Computed values

Compound & Theory & Remark & Result \\
\hline
ScPt(110) (Pm-3m)/SrZrN2(10-14) (R-3m) & r2SCAN+rVV10 & this method failed a lab check: work of separation & work of separation W_sep 1.71 J/m^2 \\
LaMg(100) (Pm-3m)/WP2(010) (Cmc21) & r2SCAN+rVV10 & - & work of separation W_sep 3.11 J/m^2; shortest interatomic distance across the interface 2.60 angstrom; work function of LaMg minus that of WP2 -2.53 eV \\
interface between YSb and SiGe(110) & DFT-r2SCAN & - & interfacial energy per unit area (γ_int) 0.83 J/m^2 \\
LaGa0.25Sc0.75O3/Ba0.5Ca0.5SnO3 on PrScO3(001) & a dielectric-dependent hybrid with spin–orbit coupling & this method failed a lab check: barrier for electrons & conduction band offset ΔEc (positive if lower in LaGa0.25Sc0.75O3) -3.051 eV \\